Calculated properties

crystal; symmetry; case; method; remark; result
TaHf2TiSe8; P2/m; -; r²SCAN+D3(BJ)+SOC; -; density of electronic states g(E) within roughly 0.4 eV on either side of the Fermi level 0.335 states/eV per atom
In4S3Se3; Cm; -; HSE06; -; "unit cell dimension a 13.45 Å; cell length b 4.082 Å; c 11.63 Å"
RhAgCu5Ta; P4/mmm; -; r2SCAN; doubtful: the cells may differ in a second way, such as a distortion that only some of them made, so their differences needn't come from the stated change; volume 13.5 A^3/atom
PtMoHf2Si2; Pmc21; -; SCAN+rVV10; -; density of electronic states g(E) within roughly 0.4 eV on either side of the Fermi level 0.627 states/eV per atom
MgSc3Ru2; P4/mmm; (110) surface, 6.8 Å film; HISS; -; vacuum work function 3.82 eV
PtGeSb; P21/c; -; PET-MAD-S 1.6 (machine-learned potential); -; volume 20.8 A^3/atom
orthorhombic calcium metagermanate perovskite; -; substitutional Pd impurity at the Ca site, 1 of 8 replaced; PBEsol; -; substitutional energy 8.07 eV
GaNi5Se2; I4/mmm; freestanding sheet, 1 ML; r²SCAN+rVV10; -; density of electronic states g(E) within roughly 0.2 eV on either side of the Fermi level 0.468 states/eV per atom
Ni5PdFe4; Pmmm; -; HSE06; -; "density of electronic states g(E) within roughly 0.2 eV on either side of the Fermi level 0.298 states/eV per atom; spin polarization ratio near the Fermi energy -32.92 %; largest local spin magnetic moment μ_spin 3.359 Bohr magnetons"
Hf2Zr3S7Se3; Cm; -; r²SCAN+rVV10; -; m_h* (harmonic average over directions) 0.337 mₑ
Ru2WSi; -; (110) slab, thickness: approx. 8 Å, indexing: ordered cell, substitution: Fe for outermost Ru; optPBE-vdW; -; theoretical band gap E_g 0.00 eV
Al4Ni2PtCo; I4/mmm; neutral Co antisite on the Pt site, 32-atom supercell, referenced to the pure elements; HSE06; doubtful: it includes the strain energy of another functional's geometry; defect formation energy 0.97 eV
PdPt3Zr2Si4; P-4m2; neutral interstitial Pd, 40-atom supercell, referenced to the pure elements; r2SCAN; -; defect formation energy 2.28 eV
Na2KSbCl6; R3; substitutional Pb impurity at the Na site (site 1 of 2), 1 of 8 replaced; PBEsol+D3; doubtful: it includes the strain energy of another functional's geometry; substitutional energy 3.33 eV
NiLaO6At; P312; neutral H interstitial, 27-atom simulation cell; r²SCAN+rVV10; -; "total magnetization of the cell 1 Bohr magnetons; largest local spin magnetic moment μ_spin 0.617 Bohr magnetons"
Ag3TeSeS2F; Cm; -; HSE06; doubtful: the cell and its end members may not have kept one structure; alloy formation enthalpy from the R3m parent compounds Ag3TeS3F and Ag3TeSe3F 1.532 meV per atom
ordered Mg3Si0.5Ge1.5; Amm2; -; PET-OMAD-S (machine-learned potential); -; E_f -0.14 eV/atom
Mo2W2V7 (100); C2/m; thickness t = 16.2 Å; r2SCAN; -; surface energy 3.22 J m-2
AuCu2Zn; P4/mmm; neutral Cu vacancy, 32-atom cell, from the pure elements; PET-OMAD-S (machine-learned potential); -; defect formation energy 0.64 eV
CdSnGeO5; C2/c; neutral Sn vacancy, 32-atom cell, from the pure elements; PBEsol+D3(BJ); doubtful: it includes the strain energy of another functional's geometry; defect formation energy 11.56 eV
NbZr5HfN7; R3m; neutral Zr vacancy (site 1 of 5), 42-atom supercell, referenced to the pure elements; PET-OMAD-S (machine-learned potential); -; defect formation energy 2.60 eV
Sn2MnHf6; P-62m; substitutional Ga impurity at the Sn site, 1 of 6 replaced; BLYP; doubtful: it includes the strain energy of another functional's geometry; substitutional energy -0.28 eV
Na2PdCl6 (sodium hexachloropalladate); R-3; freestanding sheet, N = 2 layers; HSE06+D3; -; theoretical band gap E_g 3.06 eV
Bi2Au3KRb2; R-3m; substitutional Te impurity at the Bi site, 1 of 8 replaced; PET-OMat-S (machine-learned potential); -; substitutional energy -0.75 eV
Rh3Nb; Pm-3m; substitutional Na impurity at the Nb site, 12.5% Na-doped; LDA; -; density of electronic states g(E) within roughly 0.4 eV on either side of the Fermi level 0.705 states/eV per atom
TaTe2; P-6m2; sheet, 1 layer; OFR2; -; density of electronic states g(E) within roughly 0.2 eV on either side of the Fermi level 0.918 states/eV per atom
ordered Sn0.375Ge0.625Te; Cm; -; r²SCAN+rVV10; doubtful: it includes the strain energy of another functional's geometry; E_f -0.09 eV/atom
SnZnTi2; P4/mmm; substitutional Sb impurity at the Sn site, 1 of 8 replaced; HSE06; -; substitutional energy -0.27 eV
AlIn6PSb6; P1; -; HSE06; -; "theoretical maximum gap around the Fermi energy 0.798 eV; theoretical electronic gap between occupied and empty levels 0.798 eV"
Al3Cu2Sr; P6/mmm; -; HSE06; -; theoretical band gap E_g 0.00 eV
SrZrPI; R3m; (11-20) surface, 4.0 Å film; PET-OMat-S (machine-learned potential); -; surface energy 0.59 J m-2
Ti2ZnMnO6; R3; substitutional Cd impurity at the Zn site, 1 of 4 replaced; r2SCAN; -; "total magnetization of the cell 20 Bohr magnetons; largest local spin magnetic moment μ_spin 4.259 Bohr magnetons"